Calculated properties

With rev-vdW-DF2, we obtain for the reaction 1/2 [Cu(iPr-amd)]2(g) + 3 AlH3(N(CH3)3)(g) → CuAl2(s) + AlH2(iPr-amd)(g) + 3 N(CH3)3(g) + 7/2 H2(g) (iPr-amd: N,N'-diisopropylacetamidinate) (remark: this method missed its lab check, putting depositions too far uphill) a ZPE-uncorrected reaction energy (electronic energies only) of -1.60 eV, a free energy of reaction, ΔGr, at 200 °C and a partial pressure of 1 bar for each gas of -4.26 eV, a free energy of reaction, ΔGr, at 300 °C and a partial pressure of 1 bar for each gas of -4.77 eV and a free energy of reaction, ΔGr, at 400 °C and a partial pressure of 1 bar for each gas of -5.29 eV.
Calculations on the reaction Mo(C6H6)2(g) + Si2Cl6(g) + 3 H2(g) → MoSi2(s) + 2 C6H6(g) + 6 HCl(g) with r2SCAN+rVV10//rev-vdW-DF2 (remark: this method missed its lab check, putting depositions too far uphill) yield a ZPE-uncorrected reaction energy (electronic energies only) of 1.60 eV, a free energy of reaction, ΔGr, at 200 °C and a partial pressure of 1 bar for each gas of -0.58 eV, a free energy of reaction, ΔGr, at 300 °C and a partial pressure of 1 bar for each gas of -1.03 eV and a free energy of reaction, ΔGr, at 400 °C and a partial pressure of 1 bar for each gas of -1.48 eV.
Calculations on the reaction RhCp(CO)2(g) + 17/6 H2(g) → Rh(s) + 2/3 CpH(g) + 2 CO(g) + 5/3 CH4(g) with r2SCAN+rVV10//rev-vdW-DF2 (remark: this method missed its lab check, putting depositions too far uphill) yield a ZPE-uncorrected reaction energy (electronic energies only) of -0.79 eV, a free energy of reaction, ΔGr, at 200 °C and a partial pressure of 1 bar for each gas of -1.00 eV, a free energy of reaction, ΔGr, at 300 °C and a partial pressure of 1 bar for each gas of -1.11 eV and a free energy of reaction, ΔGr, at 400 °C and a partial pressure of 1 bar for each gas of -1.21 eV.
Calculations on the reaction of gaseous TiI4 with 4 SiH2Cl2(g) to give solid TiSi2, 2 SiCl2(g), 4 HCl(g) and 4 HI(g) with optB88-vdW//rev-vdW-DF2 (remark: this method missed its lab check, putting depositions too far uphill) yield a ZPE-uncorrected reaction energy (electronic energies only) of 9.13 eV, a free energy of reaction, ΔGr, at 200 °C and a partial pressure of 1 bar for each gas of 5.68 eV, a free energy of reaction, ΔGr, at 300 °C and a partial pressure of 1 bar for each gas of 5.03 eV and a free energy of reaction, ΔGr, at 400 °C and a partial pressure of 1 bar for each gas of 4.38 eV.
Calculations on the reaction Ru(CH2CHCH2)2(cod)(g) + 28 N2O(g) → Ru(s) + 14 CO2(g) + 11 H2(g) + 28 N2(g) (cod: 1,5-cyclooctadiene) with RPBE//rev-vdW-DF2 (remark: this method missed its lab check, putting depositions too far uphill) yield a ZPE-uncorrected reaction energy (electronic energies only) of -66.01 eV, a free energy of reaction, ΔGr, at 200 °C and a partial pressure of 1 bar for each gas of -85.49 eV, a free energy of reaction, ΔGr, at 300 °C and a partial pressure of 1 bar for each gas of -88.87 eV and a free energy of reaction, ΔGr, at 400 °C and a partial pressure of 1 bar for each gas of -92.33 eV.
With rev-vdW-DF2, we obtain for the reaction Ir(acac)(CO)2(g) + 10 H2O(g) → Ir(s) + 7 CO2(g) + 27/2 H2(g) (acac: acetylacetonate) (remark: this method missed its lab check, putting depositions too far uphill) a ZPE-uncorrected reaction energy (electronic energies only) of 4.14 eV, a free energy of reaction, ΔGr, at 200 °C and a partial pressure of 1 bar for each gas of -3.14 eV, a free energy of reaction, ΔGr, at 300 °C and a partial pressure of 1 bar for each gas of -4.15 eV and a free energy of reaction, ΔGr, at 400 °C and a partial pressure of 1 bar for each gas of -5.20 eV.
Calculations on the reaction 34 TiAl(s) + Ti(C6H6)2(g) → 17 TiAl2(s) + 6 TiH2(s) + 12 TiC(s) with r2SCAN+rVV10//rev-vdW-DF2 (remark: this method missed its lab check, putting depositions too far uphill) yield a ZPE-uncorrected reaction energy (electronic energies only) of -28.77 eV, a free energy of reaction, ΔGr, at 200 °C and a partial pressure of 1 bar for each gas of -27.59 eV, a free energy of reaction, ΔGr, at 300 °C and a partial pressure of 1 bar for each gas of -27.11 eV and a free energy of reaction, ΔGr, at 400 °C and a partial pressure of 1 bar for each gas of -26.65 eV.
With optB88-vdW//rev-vdW-DF2, we obtain for the reaction 5 Rh(acac)3(g) + 3 SiHCl3(g) + 21/2 H2(g) → Rh5Si3(s) + 15 CH3CCH(g) + 15 CH2CO(g) + 9 HCl(g) + 15 H2O(g) (acac: acetylacetonate) (remark: this method missed its lab check, putting depositions too far uphill) a ZPE-uncorrected reaction energy (electronic energies only) of 49.23 eV, a free energy of reaction, ΔGr, at 200 °C and a partial pressure of 1 bar for each gas of 16.67 eV, a free energy of reaction, ΔGr, at 300 °C and a partial pressure of 1 bar for each gas of 10.39 eV and a free energy of reaction, ΔGr, at 400 °C and a partial pressure of 1 bar for each gas of 4.19 eV.
Calculations on the reaction Ni(tmeda)Cl2(g) + 5/6 Si3H8(g) → NiSi2(s) + tmeda(g) + 1/2 SiCl4(g) + 10/3 H2(g) (tmeda: tetramethylethylenediamine) with rev-vdW-DF2 (remark: this method missed its lab check, putting depositions too far uphill) yield a ZPE-uncorrected reaction energy (electronic energies only) of -2.50 eV, a free energy of reaction, ΔGr, at 200 °C and a partial pressure of 1 bar for each gas of -4.31 eV, a free energy of reaction, ΔGr, at 300 °C and a partial pressure of 1 bar for each gas of -4.63 eV and a free energy of reaction, ΔGr, at 400 °C and a partial pressure of 1 bar for each gas of -4.96 eV.
Calculations on the reaction NbI5(g) + 13/2 Si2H6(g) → NbSi2(s) + 5/4 SiI4(g) + 39/4 SiH4(g) with r2SCAN+rVV10//rev-vdW-DF2 (remark: this method missed its lab check, putting depositions too far uphill) yield a ZPE-uncorrected reaction energy (electronic energies only) of -2.77 eV, a free energy of reaction, ΔGr, at 200 °C and a partial pressure of 1 bar for each gas of -4.33 eV, a free energy of reaction, ΔGr, at 300 °C and a partial pressure of 1 bar for each gas of -4.61 eV and a free energy of reaction, ΔGr, at 400 °C and a partial pressure of 1 bar for each gas of -4.88 eV.
With r2SCAN+rVV10//rev-vdW-DF2, we obtain for the reaction Ni(iPr-dad)2(g) + SiHCl3(g) + H2(g) → NiSi(s) + 2 CH3C(CH2)NH2(g) + 2 CH2CNH(g) + 3 C2H4(g) + 3 HCl(g) (iPr-dad: 1,4-diisopropyl-1,4-diazabutadiene) (remark: this method missed its lab check, putting depositions too far uphill) a ZPE-uncorrected reaction energy (electronic energies only) of 8.19 eV, a free energy of reaction, ΔGr, at 200 °C and a partial pressure of 1 bar for each gas of 1.78 eV, a free energy of reaction, ΔGr, at 300 °C and a partial pressure of 1 bar for each gas of 0.56 eV and a free energy of reaction, ΔGr, at 400 °C and a partial pressure of 1 bar for each gas of -0.65 eV.
Calculations on the reaction 2 CoH(PF3)4(g) + 9 Al(CH3)3(g) + 7/2 H2(g) → Co2Al9(s) + 8 PF3(g) + 18 CH3(g) + 9 CH4(g) with RPBE//rev-vdW-DF2 (remark: this method missed its lab check, putting depositions too far uphill) yield a ZPE-uncorrected reaction energy (electronic energies only) of 23.20 eV, a free energy of reaction, ΔGr, at 200 °C and a partial pressure of 1 bar for each gas of 9.30 eV, a free energy of reaction, ΔGr, at 300 °C and a partial pressure of 1 bar for each gas of 6.68 eV and a free energy of reaction, ΔGr, at 400 °C and a partial pressure of 1 bar for each gas of 4.13 eV.
Calculations on the reaction Co(acac)3(g) + 9/2 SiH2I2(g) → CoSi2(s) + 5/2 SiI2(g) + 9/2 C2H2(g) + 6 CO(g) + 21/2 H2(g) + 4 I(g) (acac: acetylacetonate) with optB88-vdW//rev-vdW-DF2 (remark: this method missed its lab check, putting depositions too far uphill) yield a ZPE-uncorrected reaction energy (electronic energies only) of 29.09 eV, a free energy of reaction, ΔGr, at 200 °C and a partial pressure of 1 bar for each gas of 12.26 eV, a free energy of reaction, ΔGr, at 300 °C and a partial pressure of 1 bar for each gas of 9.24 eV and a free energy of reaction, ΔGr, at 400 °C and a partial pressure of 1 bar for each gas of 6.21 eV.
With RPBE//rev-vdW-DF2, we obtain for the reaction [RuCl2(CO)3]2(g) → 2 Ru(s) + 3 C(s) + 3 CO2(g) + 2 Cl2(g) (remark: this method missed its lab check, putting depositions too far uphill) a ZPE-uncorrected reaction energy (electronic energies only) of 2.49 eV, a free energy of reaction, ΔGr, at 200 °C and a partial pressure of 1 bar for each gas of 0.23 eV, a free energy of reaction, ΔGr, at 300 °C and a partial pressure of 1 bar for each gas of -0.21 eV and a free energy of reaction, ΔGr, at 400 °C and a partial pressure of 1 bar for each gas of -0.65 eV.
With RPBE//rev-vdW-DF2, we obtain for the reaction TaCp(CO)4(g) + 2 SiHCl3(g) + 9/2 H2(g) → TaSi2(s) + 5/2 C2H4(g) + 4 CO(g) + 6 HCl(g) (remark: this method missed its lab check, putting depositions too far uphill) a ZPE-uncorrected reaction energy (electronic energies only) of 5.86 eV, a free energy of reaction, ΔGr, at 200 °C and a partial pressure of 1 bar for each gas of 2.17 eV, a free energy of reaction, ΔGr, at 300 °C and a partial pressure of 1 bar for each gas of 1.38 eV and a free energy of reaction, ΔGr, at 400 °C and a partial pressure of 1 bar for each gas of 0.62 eV.
Calculations on the reaction Ti(N(CH3)2)3Cp(g) + 1/2 [AlI3]2(g) + 7/2 H2(g) → TiAl(s) + CpH(g) + 3 HN(CH3)2(g) + 3 HI(g) with r2SCAN+rVV10//rev-vdW-DF2 (remark: this method missed its lab check, putting depositions too far uphill) yield a ZPE-uncorrected reaction energy (electronic energies only) of 4.93 eV, a free energy of reaction, ΔGr, at 200 °C and a partial pressure of 1 bar for each gas of 3.37 eV, a free energy of reaction, ΔGr, at 300 °C and a partial pressure of 1 bar for each gas of 3.01 eV and a free energy of reaction, ΔGr, at 400 °C and a partial pressure of 1 bar for each gas of 2.66 eV.